β-trisilicon tetranitride, C-for-Si substitution neighboring a missing N atom, at the N site with 3 Si neighbors (average distance 1.73 Å), spin moment 0 μB in the +3 charge state and 1 μB in the +2 charge state; DFT-HSE06 (remark: one charge is never the lowest (negative U)); trap level E_t − E_v (3+/2+) 1.24 eV; trap depth E_c − E_t (3+/2+) 4.53 eV
gas-phase protolysis Sc(Me-amd)3 + CH3OH → Sc(Me-amd)2(CH3O) + HMe-amd, HMe-amd: N,N'-dimethylacetamidine, Me-amd: N,N'-dimethylacetamidinate; PW6B95-D3(BJ)//ωB97X-D3(BJ) (remark: the same calculation in ωB97M-V missed its lab check on activation energies; the saddle lies below the separated products); Δ‡H at 298 K (singlet PES, referenced to separated reactants) -46.5 kJ/mol
the aqueous equilibrium [Cu(C5H7O2)(H2O)] + C5H7O2⁻ ⇌ [Cu(C5H7O2)2]⁻ + H2O, ligand, in any protonation state: acetylacetonate; ωB97M-V/C-PCM//B3LYP-D4 with no outer waters (remark: the same calculation in ωB97M-V/SMD missed its lab check); log₁₀ K_bind (25 °C) 5.3
hexagonal tantalum disilicide (TaSi2) [P6_222, No. 180], interstitial H diffusion, slowest diffusion direction, in the (001) plane, tunneling neglected; RPBE + harmonic transition-state theory on rescaled r2SCAN geometries and vibrations (remark: not checked against measurements); common logarithm of the diffusion constant in m² s⁻¹ at 100 °C -12.5; common logarithm of the diffusion constant in m² s⁻¹ at 400 °C -9.8; common logarithm of the diffusion constant in m² s⁻¹ at 800 °C -8.5; diffusion E_a (local Arrhenius slope, 400 °C) 0.45 eV; log10 of the diffusion pre-exponential factor D_0 (m²/s) at 400 °C -6.4
decomposition of chemisorbed or physisorbed RuH2(PF3)2 to surface-bound RuH(PF3)2 and H on Al/Ru-terminated RuAl(110); harmonic transition-state theory on r2SCAN+rVV10//rev-vdW-DF2 (remark: the same calculation in rev-vdW-DF2 missed its lab check on barriers; a bond is so stretched that an adsorbate may be little more than its pieces; a ligand is bound by another atom than usual; the slab's lower magnetic state isn't used); decadic logarithm of the forward rate coefficient in s⁻¹ at 200 °C 10.8; decadic logarithm of the forward rate coefficient in s⁻¹ at 300 °C 11.2; decadic logarithm of the forward rate coefficient in s⁻¹ at 400 °C 11.4
tetragonal strontium titanium oxide [I4/mcm, No. 140], F-for-O substitution neighboring a Mg-for-Ti substitution, charge: 0 e, spin: 1/2, site: O (coordination 4 Sr + 2 Ti, d_avg = 2.49 Å), approx. symmetry: C1; PBEsol on HSE06 geometries (remark: this charge is never the stable one; some of the distortion may be the host's own); spin population summed over all F atoms 0.00 electrons; spin population summed over all Mg atoms 0.00 electrons; spin population summed over all O atoms 1.07 electrons; spin population summed over all Sr atoms -0.01 electrons; spin population summed over all Ti atoms -0.06 electrons
diamond cubic elemental silicon, substitutional Te neighboring substitutional Zn, charge +1, spin 1/2, about Cs symmetry, nucleus: Si with 4 Si at 2.36 to 2.37 Å, 3.8 Å from the atom with the most spin, mean of 2 alike; r2SCAN on HSE06 geometries (remark: probably depends on the cell's size; the isotropic part lacks core polarization); ²⁹Si isotropic hf coupling (A_xx + A_yy + A_zz)/3 -9.30 MHz; anisotropic ²⁹Si hyperfine constant b (A∥ = a + 2b) -3.71 MHz
alpha-Al2O3 [R-3c], Ca on Al's site next to N on O's site, charge -1, spin 1/2, about C1 symmetry, nucleus: O with 3 Al at 1.81 to 1.93 Å and 1 Ca at 2.29 Å, 2.72 Å from the atom with the most spin; r2SCAN on HSE06 geometries (remark: in a test radical the isotropic part was over 25% off the all-electron value); ¹⁷O isotropic hyperfine coupling constant -4.59 MHz; ¹⁷O anisotropic HFCC A_aniso (A∥ = A_iso + 2A_aniso) -2.40 MHz
PSG with a cation fraction P/(P + Si) of 1/9 (model Si32P4O74), reaction Si-O + H2S → Si-SH + H-O of one molecule with one Si-O bond, at the top of the barrier, for one 1.63 Å bond picked for a low TS, first shell of attacked Si: 4 O, of leaving O: 2 Si, angle at that O: 127°; r2SCAN+rVV10 (remark: the glass is a bond-switching model); Bader charge on Si at the site of attack 3.17 e; Bader charge of the leaving oxygen -1.54 e; Bader charge on the S atom of the molecule -0.42 e; Bader charge of the transferred hydrogen 0.47 e
perovskite (BaTiO3)_8 cell with 1 O missing and In occupying 2 of the Ti positions, stress-free P1 cell, most stable ordering found, pseudocubic frame with a ≤ b ≤ c; DFT-PBEsol (remark: the same calculation in r2SCAN+rVV10 missed its lab check; the cell is polar, so this may be a frozen ferroelectric's response); polar soft-mode frequency ω_SM along a 146 cm^-1; soft-mode frequency along the b axis 147 cm^-1; soft-mode wavenumber along c 98 cm^-1; soft-mode share of the a-axis lattice permittivity 0.12; b-axis soft-mode contribution normalized to the b-axis ionic dielectric constant 0.10; proportion of the ionic dielectric response along c arising from the soft phonon 0.10
amorphous oxide with a metal composition of In:Ga:Zn = 1:2:1, O atom (bonded to 1 In and 2 Ga; 3.23 Å from the defect) at interstitial H (charge +1; as a hydroxyl; nearest metals Zn at 2.4 Å, Ga at 2.5 Å, In at 2.7 Å, Zn at 2.8 Å and Zn at 2.9 Å); LAK on r2SCAN geometries (remark: such values missed their lab check; a learned potential made the glass); electric quadrupole coupling constant C_Q of the O-17 nucleus 4.44 MHz
InSb (F-43m) with Ge on 1.56% of the Sb sites (2.3×10²⁰ cm⁻³), periodic array of neutral dopants, at the undoped r2SCAN+rVV10 lattice, no spin-orbit coupling; LAK on r2SCAN geometries (remark: the same calculation in HSE06 missed its lab check); theoretical E_g(charged) − E_g(neutral) for the undoped host with as many holes in jellium -0.001 eV; optical gap widening in a charged cell of the undoped host with as many holes and a uniform negative background 0.268 eV; optical mass m_opt with the acceptors replaced by host atoms and jellium at the same hole count 0.371 m_e; unscreened plasma frequency ħω_p (undoped host, same hole density, compensating jellium) 0.915 eV
zinc-blende aluminium arsenide, O-for-As substitution neighboring a Si-for-Al substitution, charge 0, atom: Al with 1 O at 1.89 Å and 3 As at 2.46 to 2.52 Å, 1.9 Å from the defect; r2SCAN ΔSCF (remark: such values missed their lab check, which had only other elements; one k-point can split like atoms by about 0.3 eV); Al 2p core-level shift relative to the perfect crystal 0.84 eV; initial-state component of the aluminum 2p XPS chemical shift, referenced to the defect-free host 0.69 eV; final-state relaxation contribution to the Al 2p BE shift from the perfect-lattice value 0.15 eV
CF4 on clean AlN(10-10), 1.08 intact molecules per nm²; r2SCAN+rVV10; total Bader charge summed over the adsorbate atoms, net of nuclear charge -0.05 e; adsorption-induced vacuum level shift -0.50 eV
reaction H2* → 2 H* on Cl-precovered (8.6 nm⁻²), Al-terminated Al3Ta(110), surface cell area 1.4 nm²; harmonic transition-state theory on optB88-vdW//rev-vdW-DF2 (remark: the same calculation in rev-vdW-DF2 missed its lab check on clean surfaces' barriers; the layer has a lower arrangement that the search missed; the surface itself rearranges; may include a further rebuilding of the surface; the saddle is mainly another motion than the bond's breaking); log10 of the reactive sticking probability at 300 °C, assuming no blocking by the layer -7.8
hydrogenated amorphous carbon (a-C:H) with 36% H (modelled as C96H54), reaction C=C + HBr → C(Br)-CH of one molecule with one C=C bond, at one 1.37 Å bond picked for a low product, with the attacked C bonded to 1 H and 2 C, and the double bond's other C to 3 C at angles of 108° and 127° to the bond; r2SCAN on r2SCAN+rVV10 geometries (remark: the same calculation in r2SCAN+rVV10 missed its lab check on reaction energies; the glass is a bond-switching model); E(product) − E(empty glass) − E(free molecule) -1.44 eV